Calculated properties

C9H10N4O (space group P-1) | r²SCAN+rVV10 | 45 component of the elastic stiffness tensor in Voigt notation: -4.2 GPa | 46 component of the elastic stiffness tensor in Voigt notation: -1.3 GPa | 56 component of the elastic stiffness tensor in Voigt notation: 4.2 GPa
barium silver telluride (BaAg₂Te₂) (space group #2) | r²SCAN+rVV10 | 11 component of the elastic stiffness tensor in Voigt notation: 82.5 GPa | 12 component of the elastic stiffness tensor in Voigt notation: 17.5 GPa | 13 component of the elastic stiffness tensor in Voigt notation: 43.5 GPa | 22 component of the elastic stiffness tensor in Voigt notation: 59.0 GPa | 23 component of the elastic stiffness tensor in Voigt notation: 24.4 GPa | 33 component of the elastic stiffness tensor in Voigt notation: 68.6 GPa
cobalt aluminum chloride (CoAl₂Cl₈) (space group #15) | r²SCAN+U+rVV10 | 11 component of the elastic stiffness tensor in Voigt notation: 28.3 GPa | 12 component of the elastic stiffness tensor in Voigt notation: 9.9 GPa | 13 component of the elastic stiffness tensor in Voigt notation: 11.1 GPa | 22 component of the elastic stiffness tensor in Voigt notation: 15.7 GPa | 23 component of the elastic stiffness tensor in Voigt notation: 6.0 GPa | 33 component of the elastic stiffness tensor in Voigt notation: 28.9 GPa
MoP₂O₇ (space group #4) | r²SCAN+U | 46 component of the elastic stiffness tensor in Voigt notation: -23.0 GPa
calcium cobalt aluminum oxide (Ca₂CoAlO₅) (space group #1) | r²SCAN+U | 24 component of the elastic stiffness tensor in Voigt notation: 2.6 GPa | 25 component of the elastic stiffness tensor in Voigt notation: -0.6 GPa | 26 component of the elastic stiffness tensor in Voigt notation: 0.9 GPa | 34 component of the elastic stiffness tensor in Voigt notation: 2.4 GPa | 35 component of the elastic stiffness tensor in Voigt notation: -0.4 GPa | 36 component of the elastic stiffness tensor in Voigt notation: 5.4 GPa
K2AgP (space group Cmcm) | r²SCAN+rVV10 | 11 component of the elastic stiffness tensor in Voigt notation: 55.0 GPa | 12 component of the elastic stiffness tensor in Voigt notation: 12.0 GPa | 13 component of the elastic stiffness tensor in Voigt notation: 8.3 GPa | 22 component of the elastic stiffness tensor in Voigt notation: 54.3 GPa | 23 component of the elastic stiffness tensor in Voigt notation: 25.3 GPa | 33 component of the elastic stiffness tensor in Voigt notation: 48.0 GPa
bismuth sulfide (BiS₂) (space group #12) | r²SCAN+rVV10 | 11 component of the elastic stiffness tensor in Voigt notation: 109 GPa | 12 component of the elastic stiffness tensor in Voigt notation: 37.6 GPa | 13 component of the elastic stiffness tensor in Voigt notation: 20.5 GPa | 22 component of the elastic stiffness tensor in Voigt notation: 86.0 GPa | 23 component of the elastic stiffness tensor in Voigt notation: 14.7 GPa | 33 component of the elastic stiffness tensor in Voigt notation: 42.1 GPa
silver arsenide (Ag₅As) (space group #65) | r²SCAN | 44 component of the elastic stiffness tensor in Voigt notation: 30.1 GPa | 55 component of the elastic stiffness tensor in Voigt notation: 41.2 GPa | 66 component of the elastic stiffness tensor in Voigt notation: 29.0 GPa
BiMoO4F (space group P21/c) | r²SCAN | 44 component of the elastic stiffness tensor in Voigt notation: 23.1 GPa | 55 component of the elastic stiffness tensor in Voigt notation: 34.7 GPa | 66 component of the elastic stiffness tensor in Voigt notation: 30.3 GPa | 15 component of the elastic stiffness tensor in Voigt notation: 0.8 GPa | 25 component of the elastic stiffness tensor in Voigt notation: 6.9 GPa | 35 component of the elastic stiffness tensor in Voigt notation: -2.2 GPa
palladium gallium bromide (PdGa₂Br₈) (space group #12) | r²SCAN+rVV10 | 44 component of the elastic stiffness tensor in Voigt notation: 3.7 GPa | 55 component of the elastic stiffness tensor in Voigt notation: 11.3 GPa | 66 component of the elastic stiffness tensor in Voigt notation: 4.2 GPa | 15 component of the elastic stiffness tensor in Voigt notation: 6.6 GPa | 25 component of the elastic stiffness tensor in Voigt notation: 0.0 GPa | 35 component of the elastic stiffness tensor in Voigt notation: 1.8 GPa
Sr₃Ru₂Sn₇ intermetallic (space group #65) | r²SCAN | 44 component of the elastic stiffness tensor in Voigt notation: 13.5 GPa | 55 component of the elastic stiffness tensor in Voigt notation: 27.0 GPa | 66 component of the elastic stiffness tensor in Voigt notation: 20.3 GPa
Rh3Pt7 (space group C2/m) | r²SCAN | 44 component of the elastic stiffness tensor in Voigt notation: 123 GPa | 55 component of the elastic stiffness tensor in Voigt notation: 73.2 GPa | 66 component of the elastic stiffness tensor in Voigt notation: 119 GPa | 15 component of the elastic stiffness tensor in Voigt notation: 13.0 GPa | 25 component of the elastic stiffness tensor in Voigt notation: -2.5 GPa | 35 component of the elastic stiffness tensor in Voigt notation: -22.7 GPa
copper magnesium manganese oxide (CuMgMn₄O₈) (space group #1) | r²SCAN+U | 45 component of the elastic stiffness tensor in Voigt notation: 2.1 GPa | 46 component of the elastic stiffness tensor in Voigt notation: 5.2 GPa | 56 component of the elastic stiffness tensor in Voigt notation: 5.2 GPa
MgSiTeO₆ (space group #163) | r²SCAN | 11 component of the elastic stiffness tensor in Voigt notation: 377 GPa | 12 component of the elastic stiffness tensor in Voigt notation: 141 GPa | 13 component of the elastic stiffness tensor in Voigt notation: 56.6 GPa | 33 component of the elastic stiffness tensor in Voigt notation: 188 GPa | 44 component of the elastic stiffness tensor in Voigt notation: 64.2 GPa | 15 component of the elastic stiffness tensor in Voigt notation: -2.6 GPa
MgAg4Sb (space group C2/m) | r²SCAN | 11 component of the elastic stiffness tensor in Voigt notation: 106 GPa | 12 component of the elastic stiffness tensor in Voigt notation: 63.0 GPa | 13 component of the elastic stiffness tensor in Voigt notation: 61.9 GPa | 22 component of the elastic stiffness tensor in Voigt notation: 98.5 GPa | 23 component of the elastic stiffness tensor in Voigt notation: 58.5 GPa | 33 component of the elastic stiffness tensor in Voigt notation: 125 GPa
Ca₄Au₅Ga₃ intermetallic (space group #8) | r²SCAN | 44 component of the elastic stiffness tensor in Voigt notation: 27.3 GPa | 55 component of the elastic stiffness tensor in Voigt notation: 28.7 GPa | 66 component of the elastic stiffness tensor in Voigt notation: 25.4 GPa | 15 component of the elastic stiffness tensor in Voigt notation: -6.0 GPa | 25 component of the elastic stiffness tensor in Voigt notation: -14.8 GPa | 35 component of the elastic stiffness tensor in Voigt notation: -6.1 GPa
Ir₈Zn intermetallic (space group #139) | r²SCAN | 11 component of the elastic stiffness tensor in Voigt notation: 566 GPa | 12 component of the elastic stiffness tensor in Voigt notation: 195 GPa | 13 component of the elastic stiffness tensor in Voigt notation: 223 GPa | 33 component of the elastic stiffness tensor in Voigt notation: 548 GPa | 44 component of the elastic stiffness tensor in Voigt notation: 194 GPa | 66 component of the elastic stiffness tensor in Voigt notation: 136 GPa
Mg₃TaPt₄ intermetallic (space group #123) | r²SCAN | 11 component of the elastic stiffness tensor in Voigt notation: 285 GPa | 12 component of the elastic stiffness tensor in Voigt notation: 71.2 GPa | 13 component of the elastic stiffness tensor in Voigt notation: 122 GPa | 33 component of the elastic stiffness tensor in Voigt notation: 202 GPa | 44 component of the elastic stiffness tensor in Voigt notation: 96.0 GPa | 66 component of the elastic stiffness tensor in Voigt notation: 59.4 GPa
CrFeNi6 (space group P4/mmm) | r²SCAN | 11 component of the elastic stiffness tensor in Voigt notation: 266 GPa | 12 component of the elastic stiffness tensor in Voigt notation: 167 GPa | 13 component of the elastic stiffness tensor in Voigt notation: 153 GPa | 33 component of the elastic stiffness tensor in Voigt notation: 278 GPa | 44 component of the elastic stiffness tensor in Voigt notation: 147 GPa | 66 component of the elastic stiffness tensor in Voigt notation: 149 GPa
SrAg₂GeSeS₃ (space group #1) | r²SCAN | 11 component of the elastic stiffness tensor in Voigt notation: 69.0 GPa | 12 component of the elastic stiffness tensor in Voigt notation: 32.4 GPa | 13 component of the elastic stiffness tensor in Voigt notation: 38.8 GPa | 22 component of the elastic stiffness tensor in Voigt notation: 62.3 GPa | 23 component of the elastic stiffness tensor in Voigt notation: 37.1 GPa | 33 component of the elastic stiffness tensor in Voigt notation: 78.4 GPa
Zn₂Sn intermetallic (space group #63) | r²SCAN | 11 component of the elastic stiffness tensor in Voigt notation: 74.6 GPa | 12 component of the elastic stiffness tensor in Voigt notation: 62.0 GPa | 13 component of the elastic stiffness tensor in Voigt notation: 55.0 GPa | 22 component of the elastic stiffness tensor in Voigt notation: 85.0 GPa | 23 component of the elastic stiffness tensor in Voigt notation: 49.8 GPa | 33 component of the elastic stiffness tensor in Voigt notation: 121 GPa
scandium magnesium zirconium nitride (ScMgZr₂N) (space group #123) | r²SCAN | 11 component of the elastic stiffness tensor in Voigt notation: 248 GPa | 12 component of the elastic stiffness tensor in Voigt notation: 75.0 GPa | 13 component of the elastic stiffness tensor in Voigt notation: 61.1 GPa | 33 component of the elastic stiffness tensor in Voigt notation: 201 GPa | 44 component of the elastic stiffness tensor in Voigt notation: 86.8 GPa | 66 component of the elastic stiffness tensor in Voigt notation: 75.4 GPa
indium gallium fluoride (InGaF₄) (space group #15) | r²SCAN | 11 component of the elastic stiffness tensor in Voigt notation: 73.9 GPa | 12 component of the elastic stiffness tensor in Voigt notation: 23.0 GPa | 13 component of the elastic stiffness tensor in Voigt notation: 31.7 GPa | 22 component of the elastic stiffness tensor in Voigt notation: 63.3 GPa | 23 component of the elastic stiffness tensor in Voigt notation: 29.5 GPa | 33 component of the elastic stiffness tensor in Voigt notation: 60.9 GPa
TaW₂Mo₅ intermetallic (space group #139) | r²SCAN | 11 component of the elastic stiffness tensor in Voigt notation: 495 GPa | 12 component of the elastic stiffness tensor in Voigt notation: 168 GPa | 13 component of the elastic stiffness tensor in Voigt notation: 168 GPa | 33 component of the elastic stiffness tensor in Voigt notation: 494 GPa | 44 component of the elastic stiffness tensor in Voigt notation: 111 GPa | 66 component of the elastic stiffness tensor in Voigt notation: 111 GPa